Relaxed structures from a DFT study of Cu on Zn's site at the perfect screw dislocation in ZnS (F-43m)

They can include metastable forms and reference structures, such as a clean host or a free molecule. Learned potentials proposed many of the starting structures, and made any amorphous part.

The defect in the dipole's cell (CuS288Zn287, net moment 1 μB), relaxed in r2SCAN:
576
Lattice="20.1315 -18.6379 1.9058 19.5898 18.6379 -1.9058 0 0 15.2456" pbc="T T T"
Zn 27.186 9.741 -0.755
Zn 24.973 6.639 -0.667
Zn 13.947 9.66 -0.684
S 24.98 8.971 -0.611
S 13.948 11.987 -0.635
S 22.776 5.851 -0.542
Zn 18.359 6.575 -0.529
S 18.363 8.908 -0.54
Zn 20.558 9.705 -0.516
S 20.551 12.036 -0.399
Zn 16.138 12.773 -0.439
Zn 22.745 12.832 -0.437
S 16.101 15.096 -0.191
S 22.699 15.161 -0.208
Zn 18.28 15.904 -0.136
S 1.88 -0.384 0.162
Zn 4.06 0.426 0.215
Zn 37.179 0.354 0.244
Zn 25.16 -2.654 0.283
S 34.994 -0.456 0.33
Zn 11.924 -2.743 0.4
S 8.471 -0.35 0.409
S 4.03 2.751 0.443
S 29.66 -3.408 0.555
Zn 32.726 3.448 0.629
Zn 6.219 3.539 0.619
Zn 30.525 0.345 0.719
S 6.223 5.868 0.668
Zn 29.652 -5.746 0.786
S 30.52 2.677 0.825
S 32.711 5.784 0.778
Zn 8.432 6.615 0.888
Zn 28.293 6.61 1.011
Zn 10.632 9.721 0.95
Zn 9.797 -5.764 1.124
S 10.655 2.682 1.068
S 12.85 5.785 1.124
S 28.291 8.946 1.124
Zn 10.637 0.355 1.16
S 26.081 5.873 1.226
S 15.055 8.886 1.235
S 7.594 -6.559 1.303
Zn 12.864 3.447 1.272
Zn 26.071 3.55 1.264
Zn 15.054 6.554 1.282
Zn 23.868 9.733 1.314
S 9.811 -3.431 1.36
S 17.284 2.683 1.448
S 19.471 5.815 1.384
Zn 21.666 6.612 1.367
S 21.669 8.944 1.383
Zn 17.253 9.672 1.364
S 23.863 12.067 1.447
Zn 31.784 -2.736 1.508
S 28.376 -0.297 1.532
S 23.884 2.759 1.46
Zn 19.475 3.483 1.494
S 17.247 12.002 1.462
Zn 19.437 12.801 1.52
Zn 5.294 -2.666 1.632
S 15.133 -0.457 1.574
Zn 17.319 0.353 1.663
Zn 23.962 0.441 1.733
S 19.394 15.128 1.747
Zn 21.578 15.935 1.728
S 21.772 -0.375 1.761
S 19.674 -3.504 2.066
Zn 15.26 -2.762 2.077
Zn 21.859 -2.695 2.09
S 5.169 -0.359 2.103
S 38.302 -0.416 2.12
Zn 0.765 0.391 2.091
S 26.29 -3.423 2.241
Zn 19.748 -15.154 2.318
S 17.522 -6.633 2.348
Zn 19.712 -5.832 2.291
S 13.088 -3.557 2.312
Zn 28.455 -2.575 2.316
Zn 33.851 0.312 2.287
Zn 7.339 0.449 2.318
S 17.556 -15.954 2.363
S 19.743 -12.822 2.426
Zn 21.938 -12.023 2.441
S 21.943 -9.69 2.426
Zn 17.525 -8.964 2.446
S 24.138 -6.558 2.365
Zn 15.325 -12.083 2.528
Zn 24.14 -8.893 2.495
Zn 26.337 -5.765 2.481
S 31.679 -0.519 2.494
S 33.829 2.653 2.504
S 7.334 2.768 2.536
S 15.328 -9.751 2.576
Zn 13.108 -5.873 2.552
S 28.56 -9.687 2.685
S 30.764 -6.583 2.73
Zn 31.595 6.568 2.71
Zn 29.368 3.447 2.767
S 9.539 5.818 2.824
Zn 10.904 -8.921 2.858
Zn 9.538 3.482 2.929
S 29.389 5.791 2.885
S 11.739 8.917 2.887
S 10.905 -6.585 2.983
Zn 11.745 6.582 3.002
S 27.163 2.703 3.125
Zn 13.946 9.66 3.127
Zn 27.185 9.738 3.057
Zn 32.967 -5.871 3.165
Zn 6.474 -5.788 3.241
S 11.808 -0.52 3.218
S 13.969 2.653 3.211
S 16.162 5.781 3.205
Zn 24.974 6.632 3.152
S 24.98 8.965 3.203
S 13.947 11.987 3.176
Zn 16.166 3.447 3.332
S 22.775 5.852 3.271
Zn 18.359 6.575 3.283
S 18.362 8.908 3.272
Zn 20.557 9.704 3.296
S 32.948 -3.557 3.405
Zn 8.593 -2.621 3.421
Zn 13.985 0.311 3.43
Cu 27.223 0.436 3.401
S 20.587 2.719 3.413
Zn 22.775 3.522 3.364
S 20.55 12.036 3.413
Zn 16.137 12.771 3.372
Zn 22.744 12.831 3.375
S 6.424 -3.45 3.489
Zn 35.117 -2.762 3.64
S 18.445 -0.416 3.599
Zn 20.629 0.392 3.631
S 16.101 15.095 3.62
S 22.699 15.161 3.604
S 25.08 -0.304 3.671
Zn 18.28 15.903 3.675
Zn 18.553 -2.735 3.948
S 16.374 -3.543 4.002
S 22.989 -3.454 4.025
S 1.88 -0.384 3.974
Zn 4.06 0.426 4.026
Zn 25.175 -2.624 4.103
S 34.99 -0.458 4.146
Zn 37.175 0.352 4.057
S 20.861 -15.92 4.21
S 20.829 -6.594 4.21
Zn 16.408 -5.868 4.25
Zn 23.022 -5.789 4.248
Zn 11.923 -2.744 4.211
S 8.471 -0.35 4.221
Zn 16.436 -15.19 4.29
Zn 23.051 -15.119 4.258
S 23.048 -12.788 4.349
Zn 18.63 -12.061 4.339
S 18.635 -9.727 4.349
Zn 20.831 -8.927 4.324
S 4.029 2.75 4.254
S 16.433 -12.856 4.417
S 25.25 -9.667 4.417
S 14.218 -6.655 4.446
S 27.453 -6.556 4.415
S 29.674 -3.441 4.36
Zn 32.707 3.436 4.437
Zn 6.219 3.538 4.43
Zn 25.245 -11.999 4.465
Zn 14.214 -8.983 4.494
Zn 30.458 0.336 4.535
S 6.223 5.866 4.479
Zn 27.455 -8.893 4.563
Zn 29.658 -5.769 4.593
S 30.495 2.666 4.633
S 32.703 5.775 4.588
S 12.006 -9.732 4.733
Zn 8.431 6.613 4.7
Zn 28.29 6.599 4.819
Zn 10.632 9.717 4.763
Zn 9.796 -5.766 4.935
S 10.655 2.682 4.88
S 12.85 5.784 4.936
S 28.288 8.937 4.933
Zn 10.637 0.354 4.971
S 26.087 5.834 5.031
S 15.055 8.886 5.046
S 7.593 -6.562 5.114
Zn 12.864 3.447 5.084
Zn 26.081 3.494 5.057
Zn 15.054 6.554 5.094
Zn 23.867 9.732 5.125
S 9.81 -3.433 5.171
S 19.47 5.814 5.196
Zn 21.665 6.611 5.18
S 21.669 8.944 5.195
Zn 17.252 9.672 5.176
Zn 31.778 -2.746 5.315
S 28.301 -0.409 5.275
S 17.283 2.682 5.26
S 23.879 2.753 5.275
Zn 19.475 3.482 5.307
S 17.247 12.002 5.274
S 23.862 12.065 5.259
Zn 19.437 12.801 5.331
Zn 5.293 -2.666 5.444
S 15.131 -0.458 5.385
Zn 17.317 0.352 5.474
Zn 23.904 0.431 5.525
Zn 21.578 15.934 5.539
S 21.732 -0.383 5.565
S 19.394 15.128 5.559
S 19.666 -3.51 5.876
Zn 15.258 -2.763 5.888
Zn 21.85 -2.702 5.898
S 5.169 -0.359 5.914
S 38.301 -0.418 5.931
Zn 0.765 0.39 5.902
S 26.29 -3.451 6.05
Zn 19.746 -15.156 6.129
Zn 19.708 -5.837 6.102
S 13.086 -3.559 6.123
Zn 28.471 -2.641 6.131
Zn 33.827 0.31 6.094
Zn 7.339 0.449 6.129
S 17.553 -15.956 6.174
S 19.741 -12.824 6.237
S 21.939 -9.694 6.237
S 17.518 -6.638 6.159
S 24.132 -6.568 6.175
Zn 15.318 -12.089 6.338
Zn 21.936 -12.027 6.252
Zn 17.521 -8.968 6.257
Zn 24.137 -8.901 6.306
Zn 26.334 -5.787 6.289
S 31.645 -0.518 6.299
S 33.819 2.651 6.311
S 7.334 2.767 6.348
S 15.323 -9.756 6.386
Zn 13.106 -5.875 6.363
S 28.56 -9.689 6.496
S 30.765 -6.587 6.546
Zn 31.602 6.576 6.522
Zn 29.391 3.471 6.588
S 9.539 5.817 6.636
Zn 10.901 -8.926 6.668
Zn 9.537 3.482 6.74
S 29.398 5.808 6.698
S 11.738 8.916 6.7
S 10.903 -6.589 6.794
Zn 11.745 6.581 6.814
Zn 13.946 9.66 6.938
Zn 27.185 9.735 6.866
Zn 32.967 -5.871 6.976
S 11.809 -0.52 7.03
S 13.969 2.653 7.023
S 27.192 2.743 6.965
S 16.162 5.781 7.016
Zn 24.98 6.62 6.953
S 24.982 8.956 7.009
S 13.947 11.988 6.987
Zn 6.474 -5.789 7.052
Zn 16.166 3.446 7.144
S 22.777 5.85 7.082
Zn 18.358 6.575 7.095
S 18.361 8.908 7.084
Zn 20.556 9.704 7.108
S 32.945 -3.554 7.214
Zn 8.593 -2.622 7.232
Zn 13.985 0.311 7.242
Zn 27.194 0.42 7.179
S 20.588 2.719 7.227
Zn 22.777 3.521 7.179
S 20.55 12.036 7.224
Zn 16.137 12.773 7.183
Zn 22.744 12.831 7.186
S 6.423 -3.451 7.301
Zn 35.117 -2.762 7.449
S 18.44 -0.418 7.413
S 25.021 -0.363 7.44
Zn 20.623 0.392 7.449
S 16.1 15.097 7.431
S 22.698 15.161 7.415
Zn 18.28 15.903 7.486
S 16.372 -3.544 7.813
S 22.967 -3.478 7.834
Zn 18.551 -2.736 7.759
S 1.88 -0.384 7.785
Zn 4.06 0.425 7.838
Zn 25.152 -2.669 7.902
S 34.982 -0.456 7.949
Zn 37.17 0.352 7.864
S 20.86 -15.921 8.021
S 20.819 -6.604 8.021
Zn 11.923 -2.744 8.023
S 8.471 -0.351 8.033
Zn 16.429 -15.194 8.099
Zn 23.05 -15.12 8.069
Zn 18.626 -12.065 8.149
Zn 20.826 -8.935 8.135
Zn 16.408 -5.868 8.061
Zn 23.012 -5.807 8.059
S 4.029 2.75 8.066
S 16.429 -12.859 8.227
S 23.047 -12.79 8.16
S 18.631 -9.732 8.16
S 25.249 -9.669 8.228
S 27.452 -6.561 8.227
S 29.673 -3.441 8.178
Zn 6.219 3.538 8.242
Zn 25.244 -12.001 8.276
Zn 14.216 -8.981 8.306
S 14.218 -6.653 8.257
Zn 32.72 3.445 8.252
S 6.223 5.866 8.291
Zn 27.454 -8.898 8.375
Zn 29.657 -5.772 8.408
Zn 30.49 0.351 8.364
S 32.709 5.782 8.401
S 12.008 -9.726 8.544
S 30.511 2.679 8.452
Zn 8.431 6.613 8.512
Zn 28.293 6.607 8.633
Zn 10.632 9.718 8.576
Zn 9.796 -5.767 8.745
S 10.655 2.682 8.692
S 12.849 5.785 8.748
S 28.29 8.944 8.746
Zn 10.637 0.354 8.783
S 26.087 5.853 8.848
S 7.593 -6.564 8.925
Zn 12.864 3.447 8.896
Zn 26.084 3.522 8.887
Zn 15.053 6.555 8.905
S 15.054 8.887 8.858
Zn 23.87 9.729 8.932
S 9.81 -3.434 8.982
S 19.472 5.814 9.007
Zn 21.667 6.611 8.991
S 21.67 8.943 9.006
Zn 17.251 9.673 8.987
Zn 31.786 -2.743 9.129
S 28.325 -0.355 9.11
S 17.284 2.682 9.072
S 23.891 2.748 9.084
Zn 19.476 3.483 9.12
S 17.246 12.003 9.086
S 23.864 12.064 9.068
Zn 19.436 12.802 9.143
S 15.132 -0.457 9.198
Zn 5.293 -2.666 9.255
Zn 17.317 0.352 9.29
Zn 23.921 0.425 9.329
S 21.741 -0.384 9.375
S 19.393 15.129 9.37
Zn 21.577 15.935 9.35
S 19.664 -3.51 9.688
Zn 15.259 -2.763 9.7
Zn 21.848 -2.703 9.71
S 5.168 -0.359 9.726
S 38.3 -0.416 9.738
Zn 0.764 0.39 9.712
Zn 19.744 -15.157 9.939
Zn 19.707 -5.837 9.913
S 13.087 -3.558 9.935
S 26.282 -3.45 9.857
Zn 28.451 -2.621 9.921
Zn 33.841 0.312 9.907
Zn 7.339 0.45 9.941
S 17.551 -15.956 9.983
S 19.74 -12.825 10.048
S 21.939 -9.696 10.048
S 17.517 -6.637 9.971
S 24.132 -6.57 9.986
Zn 21.935 -12.028 10.063
Zn 17.522 -8.967 10.068
Zn 24.136 -8.903 10.117
Zn 26.333 -5.787 10.101
S 31.665 -0.519 10.117
S 33.828 2.653 10.125
Zn 15.323 -12.085 10.15
S 15.325 -9.753 10.198
Zn 13.107 -5.873 10.174
S 7.334 2.768 10.159
S 28.559 -9.689 10.309
Zn 31.606 6.581 10.334
S 30.764 -6.585 10.361
Zn 29.399 3.481 10.403
S 9.539 5.819 10.448
Zn 10.903 -8.922 10.48
S 29.401 5.816 10.511
S 11.737 8.919 10.514
S 10.904 -6.586 10.605
Zn 9.537 3.483 10.552
Zn 11.744 6.583 10.627
Zn 27.186 9.74 10.679
Zn 32.967 -5.873 10.788
S 11.809 -0.519 10.842
S 13.969 2.653 10.834
S 27.196 2.764 10.789
S 16.162 5.781 10.827
Zn 24.978 6.631 10.767
S 24.981 8.965 10.822
Zn 13.946 9.66 10.751
S 13.946 11.988 10.801
Zn 6.475 -5.789 10.863
S 22.779 5.848 10.893
Zn 18.359 6.575 10.906
S 18.362 8.908 10.895
Zn 20.557 9.705 10.918
S 32.947 -3.557 11.028
Zn 8.593 -2.622 11.043
Zn 27.203 0.447 11.022
S 20.592 2.718 11.037
Zn 16.166 3.447 10.956
Zn 22.782 3.518 10.987
S 20.55 12.036 11.035
Zn 16.137 12.773 10.996
Zn 22.745 12.831 10.996
S 6.424 -3.451 11.112
Zn 13.986 0.311 11.055
S 18.447 -0.416 11.226
S 16.1 15.096 11.244
S 22.699 15.161 11.226
Zn 35.119 -2.762 11.262
S 25.033 -0.357 11.251
Zn 20.632 0.391 11.261
Zn 18.279 15.904 11.299
S 16.373 -3.542 11.625
S 22.969 -3.475 11.645
Zn 18.553 -2.735 11.572
S 1.879 -0.383 11.596
Zn 4.059 0.426 11.649
Zn 25.154 -2.664 11.714
Zn 37.178 0.354 11.676
S 20.86 -15.92 11.832
S 20.821 -6.602 11.832
Zn 11.925 -2.743 11.835
S 34.993 -0.456 11.761
S 8.471 -0.35 11.843
Zn 16.436 -15.191 11.912
Zn 23.05 -15.119 11.88
Zn 20.828 -8.934 11.947
Zn 16.409 -5.866 11.873
Zn 23.014 -5.804 11.87
S 4.029 2.751 11.877
S 16.433 -12.857 12.039
S 23.047 -12.789 11.971
Zn 18.629 -12.064 11.961
S 18.633 -9.731 11.972
S 25.249 -9.668 12.04
S 27.452 -6.556 12.039
S 29.669 -3.428 11.983
Zn 25.245 -12 12.088
Zn 14.218 -8.978 12.117
S 14.219 -6.651 12.069
Zn 32.726 3.447 12.063
Zn 6.219 3.54 12.053
S 6.223 5.868 12.103
Zn 27.454 -8.894 12.187
Zn 29.655 -5.76 12.218
Zn 30.497 0.356 12.175
S 32.712 5.785 12.212
S 30.517 2.683 12.263
Zn 8.431 6.617 12.324
S 12.01 -9.722 12.356
Zn 28.294 6.613 12.446
Zn 10.63 9.726 12.388
S 10.655 2.682 12.503
Zn 9.797 -5.764 12.557
Zn 10.636 0.355 12.594
S 12.85 5.785 12.559
S 28.291 8.949 12.558
S 7.594 -6.56 12.737
Zn 12.864 3.447 12.707
Zn 26.082 3.538 12.705
S 26.085 5.866 12.661
Zn 15.054 6.555 12.716
S 15.056 8.886 12.669
Zn 23.868 9.734 12.744
S 9.811 -3.432 12.794
S 19.471 5.814 12.818
Zn 21.666 6.612 12.8
S 21.67 8.944 12.816
Zn 17.253 9.673 12.798
Zn 31.784 -2.745 12.939
S 28.334 -0.342 12.941
S 17.285 2.683 12.883
S 23.893 2.751 12.897
Zn 19.477 3.482 12.929
S 17.247 12.003 12.897
S 23.863 12.068 12.88
S 15.136 -0.456 13.01
Zn 19.437 12.802 12.954
Zn 5.293 -2.666 13.066
Zn 17.323 0.353 13.102
Zn 23.936 0.428 13.148
S 21.754 -0.381 13.189
S 19.394 15.129 13.182
Zn 21.578 15.935 13.162
S 19.668 -3.508 13.499
Zn 15.261 -2.761 13.513
Zn 21.852 -2.7 13.522
S 5.168 -0.359 13.537
Zn 0.766 0.391 13.525
S 38.303 -0.416 13.552
Zn 19.71 -5.835 13.725
S 13.089 -3.556 13.747
S 26.284 -3.443 13.668
Zn 28.453 -2.613 13.733
Zn 33.854 0.315 13.717
S 17.556 -15.954 13.796
Zn 19.748 -15.155 13.751
S 17.52 -6.635 13.782
S 24.133 -6.566 13.798
Zn 7.339 0.45 13.752
S 19.742 -12.823 13.86
Zn 21.937 -12.026 13.875
S 21.941 -9.693 13.86
Zn 17.524 -8.965 13.88
Zn 24.138 -8.899 13.929
Zn 26.333 -5.78 13.912
S 31.679 -0.518 13.921
S 33.832 2.655 13.937
Zn 15.326 -12.083 13.962
S 15.327 -9.751 14.01
Zn 13.109 -5.871 13.986
S 7.334 2.768 13.97
S 28.559 -9.684 14.121
Zn 31.608 6.583 14.145
S 30.76 -6.575 14.173
Zn 29.402 3.484 14.215
Zn 10.904 -8.919 14.292
S 9.539 5.819 14.258
S 29.403 5.819 14.321
S 11.739 8.918 14.321
S 10.905 -6.583 14.418
Zn 9.537 3.483 14.363
Zn 11.745 6.583 14.437
Zn 32.967 -5.871 14.601
S 13.969 2.653 14.645
S 27.197 2.777 14.6
S 16.163 5.782 14.638
Zn 6.475 -5.787 14.675
S 11.809 -0.519 14.652
S 32.943 -3.556 14.842
S 20.59 2.718 14.848
Zn 16.166 3.447 14.766
Zn 22.777 3.521 14.795
S 6.424 -3.45 14.923
Zn 8.594 -2.621 14.855
Zn 13.985 0.312 14.864
Zn 27.225 0.465 14.867
S 18.456 -0.414 15.039
Zn 35.116 -2.762 15.074
S 25.052 -0.346 15.076
Zn 20.644 0.392 15.076
S 16.377 -3.54 15.437
Zn 18.557 -2.733 15.384
S 22.975 -3.469 15.458
S 20.862 -15.919 15.644
S 20.824 -6.598 15.644
Zn 16.44 -15.189 15.724
Zn 23.051 -15.117 15.692
Zn 16.412 -5.864 15.684
Zn 23.017 -5.799 15.682
S 23.049 -12.787 15.783
Zn 18.631 -12.061 15.773
S 18.635 -9.728 15.783
Zn 20.83 -8.93 15.758
S 16.434 -12.855 15.851
Zn 25.246 -11.997 15.9
S 25.251 -9.663 15.852
Zn 14.22 -8.977 15.929
S 14.221 -6.649 15.88
S 27.451 -6.547 15.853
Zn 27.455 -8.887 16
S 12.012 -9.72 16.167
